Calculated properties

Crystal & System & Theory & Remark & sum of the two in-plane components of the infrared intensity per cell [km/mol] \\
\hline
α-cristobalite SiO$_{2}$(101) surface with 4.9 single silanol groups per nm² & band of the umbrella of CH3 bonded to N (6 modes per cell) at the reacting site before the step O-Mo(NMe2)3* → O-MoH(NMe2)2* + MeN=CH2 (earlier: Mo(NMe2)4 binds at O-H and loses NMe2 as HNMe2), supercell cross-section 1.6 nm² & DFT (PBEsol) & not checked against measurements; rough, from few k-points & 23 \\